With r²SCAN, we obtain for SrGa in Cmcm, No. 63 an interband contribution to ε_2 at 0.5 eV of 16, an interband contribution to ε_2 at 0.75 eV of 17, an interband contribution to ε_2 at 1 eV of 17, an interband contribution to ε_2 at 1.25 eV of 18, an interband contribution to ε_2 at 1.5 eV of 19 and an interband contribution to ε_2 at 2 eV of 14.
With r²SCAN, we obtain for MgNiAl9 in P63/mmc an interband contribution to ε_2 at 0.5 eV of 127, an interband contribution to ε_2 at 0.75 eV of 97, an interband contribution to ε_2 at 1 eV of 75, an interband contribution to ε_2 at 1.25 eV of 61, an interband contribution to ε_2 at 1.5 eV of 42 and an interband contribution to ε_2 at 2 eV of 37.